Computed values

Calculations on As2CuMn2O8 in P-1 with PBEsol+DMFT yield a long-time d-shell moment in the paramagnet (maximum over sites) of 4.848 μ_B and a max. d-shell μ_inst of 4.863 μ_B.
Calculations on a 2D form of CuF12V2 in P-1 (N = 2 layers) with PBEsol+DMFT yield a long-time d-shell moment in the paramagnet (maximum over sites) of 0.967 μ_B and a max. d-shell μ_inst of 0.993 μ_B.